Calculated properties

With rev-vdW-DF2, we obtain for the reaction H2O* + I* → HI* + OH* on Al-terminated γ-TiAl(110) (remark: not checked against measurements) a ΔE_rxn (species adsorbed separately) of 0.45 eV.
With DFT-r2SCAN, we obtain for a substitutional Hf impurity at the Si site paired with a vacancy on the N sublattice in β-Si₃N₄ (charge +1, on the N site with 3 Si at 1.73 Å, atom: N with 2 Si at 1.70 to 1.71 Å and 1 Hf at 1.98 Å, 2.0 Å from the defect) (remark: the vacancy's electrons may be shared out unevenly) a ground-state Bader charge of N of -2.08 e and a Δq_Bader(N) relative to the pristine bulk of 0.23 e.
With ωB97X-D3(BJ), we obtain for gaseous Ga(acac)3 (name: tris(acetylacetonato)gallium) a stockholder (Hirshfeld) charge on Ga of 0.53 e and a Hirshfeld charge on each acetylacetonato ligand of -0.18 e.
Calculations on an isolated pair of neutral Ir and Bi atoms (lowest electronic state found, relative to the separate atoms) with scalar-relativistic ωB97M-V (remark: not checked against measurements; lacks spin-orbit coupling, which matters here) yield a V(r = 1.2 Å) of 160.7 eV, a V(r = 1.3 Å) of 104.6 eV, a V(r = 1.4 Å) of 67.97 eV, a V(r = 1.5 Å) of 43.06 eV, a V(r = 1.6 Å) of 26.32 eV and a V(r = 1.8 Å) of 8.241 eV.
With ωB97M-V//r²SCAN+rVV10, we obtain for H2 adsorbed on methylated amorphous SiO2 (a model of SiOCH), with 2.8 Si-CH3 and 1.4 OH per nm², carrying the product of O-H* + Ru(PhEt)(Et-chd) → O-Ru(PhEt)(Et-chd·H)* (1.45 nm² supercell) (remark: not checked against measurements; one patch of a glass that a learned potential made; the slab may have a lower form) a non-dissociative adsorption energy (negative if bound) of -0.06 eV.
With HSE06 on r²SCAN geometries, we obtain for an In atom (bonded to 5 O; 3.25 Å from the defect) at interstitial H (charge +1; as a hydroxyl; nearest metals Zn at 2.3 Å, Ga at 2.4 Å, Zn at 2.9 Å, Zn at 3.0 Å and In at 3.0 Å) in amorphous phase of In-Ga-Zn-O with 2:1:1 cation stoichiometry (remark: such values missed their lab check, which had only other elements; a learned potential made the glass; the structure isn't a minimum in HSE06) a ¹¹⁵In nuclear quadrupole coupling constant (C_Q) of -389 MHz.
With r²SCAN-D4//ωB97X-D3(BJ), we obtain for the bimolecular gas-phase abstraction step NH₂ + AlH(CH₃)₂ → NH₃ + Al(CH₃)₂ an enthalpy change of the reaction at 298 K of -89.1 kJ mol⁻¹.
Calculations on the gas-phase DEA reaction LaCl₂I + e⁻ → LaCl₂ + I⁻ with PBE0-D3(BJ)//ωB97X-D3(BJ) (remark: not checked against measurements) yield a thermodynamic energy threshold E_thr at 0 K of 0.87 eV.
With HSE06 on r²SCAN+rVV10 geometries, we obtain for a free-standing (100) film of 6 cation layers cut from monoclinic (P21/c) ZrO2 (with 1 × (O replaced by 2 F) on each face per 28 Å² cell) (remark: not checked against measurements; the k-mesh can miss a band edge) an Eea relative to the bulk conduction-band edge (mean of both sides) of 4.55 eV.
Calculations on the aqueous oxidation of the Si-P bond of SiH2(OH)-PH2 (a cluster model of phosphorus-doped silicon) by H2O2 (microsolvated by 3 additional H2O, etchant at 1 M, multistep oxidative route, not the lowest identified) with ωB97M-V/C-PCM//B3LYP-D4 (remark: this method missed its lab check; probably too high, as this functional overestimates saddles with a long O-O bond) yield a ΔG‡(25 °C, largest rise from reactants or any earlier minimum) of 121.7 kJ mol⁻¹.
With r²SCAN+rVV10, we obtain for a slab model of the orthorhombic Pca21 Hf₀.₅Zr₀.₅O₂ (111) surface (free-standing, 5 cation layers) (2 H₂O adsorbed per side and 1 H⁺ moved to the negative side from the positive side for every 45 Å², alternately stacked Hf and Zr planes, polar direction parallel to c) (remark: not checked against measurements; sensitive to the arrangement of H; the k-mesh can miss a band edge) an EA (bulk band edge, positive polar face) of 1.65 eV and an E_vac − E_CBM(bulk) at the negative polar face of 1.71 eV.
Calculations on the Sb–Te pair (neutral atoms, isolated) (lowest-energy state found, μ > 0 for Te(δ+) polarity) with scalar-relativistic r²SCAN yield a dipole moment with the atoms 0.8 Å apart of -1.64 D, a dipole moment with the atoms 0.9 Å apart of 0.28 D, a dipole moment with the atoms 1 Å apart of 0.59 D, a dipole moment with the atoms 1.1 Å apart of 0.74 D, a dipole moment with the atoms 1.2 Å apart of 0.80 D and a dipole moment with the atoms 1.3 Å apart of 0.82 D.
Calculations on a N-on-O antisite defect paired with a vacancy on the O sublattice in Si₂N₂O in Cmc2₁, orthorhombic (charge +1, atom: Si with 4 N at 1.61 to 1.79 Å, 1.6 Å from the defect) with PBEsol ΔSCF on r²SCAN geometries (remark: such values missed their lab check; the frozen core may make Si's shifts 10 to 20% too large) yield a Si 2p BE shift vs. pristine crystal of -0.55 eV.
With r²SCAN+rVV10//rev-vdW-DF2, we obtain for the reaction SiCl2F* → SiClF* + Cl* on Si-terminated NiSi2(111) (remark: not checked against measurements) a ΔE_rxn (species adsorbed separately) of 0.22 eV.
With r²SCAN+rVV10, we obtain for AlMe2Cl adsorbed on the bare Re(0001) surface (adsorbed without dissociation, 0.95/nm²) (remark: at best metastable, as a reacted form is lower in r2SCAN+rVV10) a min. d(Al–Re), adsorbate Al to surface Re of 2.60 Å, a min. d(Cl–Re), adsorbate Cl to surface Re of 2.60 Å, a min. d(C–Re), adsorbate C to surface Re of 2.42 Å, a largest Δd(Al-C) on adsorption of 0.171 Å, a largest Δd(Al-Cl) on adsorption of 0.147 Å and a largest Δd(C-H) on adsorption of 0.021 Å.
With RPBE//rev-vdW-DF2, we obtain for the net ALD reaction TiF₄(g) + 2 Si₂H₆(g) → TiSi₂(s) + 6 H₂(g) + 2 SiF₂(g) (remark: this method missed its lab check, putting depositions too far uphill) a reaction energy from total electronic energies of 2.11 eV, a ΔrG at 200 °C, pi = 1 bar for every gas of -0.85 eV, a ΔrG at 300 °C, pi = 1 bar for every gas of -1.40 eV and a ΔrG at 400 °C, pi = 1 bar for every gas of -1.96 eV.
Calculations on adsorbed SiClI on the Si-terminated (011) surface of MnP-type RhSi (axis convention b < a < c) with RPBE//rev-vdW-DF2 (remark: the same calculation in rev-vdW-DF2 missed its lab check) yield a ΔEf [HCl(g)/SiH₄(g)/HI(g)/H₂(g) reference] of -2.06 eV.
Calculations on perovskite SrTiO3 with 6 Hf for Ti in 8 formula units (one quasi-random cell, stress-free) with DFT (LDA) (remark: not checked against measurements) yield an energy of formation from the perovskites, 0.25 SrTiO₃ + 0.75 SrHfO₃ of 57.7 meV per formula unit.
Calculations on the Ru–Os pair (neutral atoms, isolated) (energetically most favorable electronic state identified) with scalar-relativistic r²SCAN yield an energy of the next electron configuration found above the lowest at 0.4 Å separation of 0.05 eV, an energy of the next electron configuration found above the lowest at 0.45 Å separation of 0.08 eV, an energy of the next electron configuration found above the lowest at 0.5 Å separation of 0.40 eV, an energy of the next electron configuration found above the lowest at 0.6 Å separation of 0.39 eV, an energy of the next electron configuration found above the lowest at 0.8 Å separation of 0.09 eV and an energy of the next electron configuration found above the lowest at 0.9 Å separation of 0.37 eV.
With ωB97M-V//ωB97X-D3(BJ), we obtain for the gas-phase dissociative electron attachment e⁻ + SiH3(dmae) → SiH2(dmae)⁻ + H (dmae: 2-dimethylaminoethoxo) (remark: not checked against measurements) a thermodynamic energy threshold E_thr at 0 K of 2.62 eV.
With rev-vdW-DF2, we obtain for the reaction Co(EtCp)2* + H* → Co(EtCp)* + EtCpH* on Si-terminated CoSi2(111) (EtCpH: 1-ethylcyclopentadiene) (remark: this method missed its lab check; the path may rise further; only an estimate, as no saddle converged) an activation barrier from reactants adsorbed at infinite separation of 2.23 eV.
With LAK on r²SCAN geometries, we obtain for an O atom (bonded to 3 In at 2.08 to 2.20 Å) (the higher in coupling of 2 such) in In₂O₃ with an amorphous structure (pristine structure from quench run 1) (remark: such values missed their lab check; a learned potential made the glass) a ¹⁷O quadrupolar coupling constant C_Q of 3.19 MHz.
Calculations on the gas-phase reaction Cu2Cl2 → 2 CuCl with ωB97M(2)//PBE0-D3(BJ) (remark: not checked against measurements) yield a ΔH_diss at 298 K of 224.7 kJ mol⁻¹.
With a collision-limit estimate on ωB97M-V//PBE0-D3(BJ), we obtain for the gas-phase reaction PMe2(SiMe3) → PMe2 + SiMe3 (remark: not checked against measurements) an upper bound on log10(k∞/s⁻¹) at 200 °C of -14.6, an upper bound on log10(k∞/s⁻¹) at 300 °C of -8.7 and an upper bound on log10(k∞/s⁻¹) at 400 °C of -4.6.